Computed values

r2SCAN + spin-orbit coupling run on lithium pyrosilicate (space group P-421m), hole carriers (remark: The holes are so heavy that they may hop rather than move in bands, which the calculation assumes) finished: highest power factor over relaxation time (300 K) = 11 ×10¹⁰ W/(m K² s), highest power factor over relaxation time (600 K) = 13 ×10¹⁰ W/(m K² s), highest power factor over relaxation time (900 K) = 13 ×10¹⁰ W/(m K² s)